DFT results

* monoclinic (P21/c) HfO2 with Er on 18.8% of the cation sites and compensating vacancies on 4.69% of the O sites, stress-free, one quasi-random Hf26Er6O61 cell: r2SCAN+rVV10 mean Bader charge of Er 2.21 e, mean Bader charge of Hf 2.71 e, mean Bader charge of O -1.37 e
* polar orthorhombic (Pca21) ZrO2 with Er on 6.25% of the cation sites and compensating vacancies on 1.56% of the O sites, (111) layer biaxially strained by 0%, one Zr30Er2O63 quasirandom cell, no configurational averaging: r2SCAN+rVV10 mean Bader charge of Er 2.20 e, mean Bader charge of Zr 2.69 e, mean Bader charge of O -1.35 e
* P42/nmc-phase Hf0.5Zr0.5O2 whose cation sites are 6.25% Er and whose O sites are 1.56% vacant, the vacancies compensating the dopant, on a (111) polar-phase template at 0% epitaxial strain, in its own energetically favored orientation, one Hf15Zr15Er2O63 quasirandom configuration: r2SCAN+rVV10 mean Bader charge of Er 2.23 e, mean Bader charge of Hf 2.73 e, mean Bader charge of Zr 2.70 e, mean Bader charge of O -1.36 e
* antipolar Pbca phase of ZrO2 with Er substituted on 6.25% of the cation sites and 1.56% of the O sites vacant for charge compensation, cell and ions relaxed to zero stress, single Zr30Er2O63 SQS cell: r2SCAN+rVV10 mean Bader charge of Er 2.20 e, mean Bader charge of Zr 2.69 e, mean Bader charge of O -1.35 e
* polar orthorhombic (Pca21) HfO2 with Er on 6.25% of the cation sites and compensating vacancies on 1.56% of the O sites, (001) layer biaxially strained by 0%, one Hf30Er2O63 quasirandom cell, no configurational averaging: r2SCAN+rVV10 mean Bader charge of Er 2.20 e, mean Bader charge of Hf 2.73 e, mean Bader charge of O -1.37 e
* Er-doped Pbcn HfO2 (6.25 cat.% Er) with compensating O vacancies on 1.56% of O sites, cell and ions relaxed to zero stress, single Hf30Er2O63 SQS cell: r2SCAN+rVV10 mean Bader charge of Er 2.21 e, mean Bader charge of Hf 2.73 e, mean Bader charge of O -1.37 e
* Er-doped m-HfO2 (P21/c), 12.5 cat% Er, with 3.12% compensating O vacancies, cell and ions relaxed to zero stress, single Hf28Er4O62 SQS cell: r2SCAN+rVV10 mean Bader charge of Er 2.21 e, mean Bader charge of Hf 2.71 e, mean Bader charge of O -1.37 e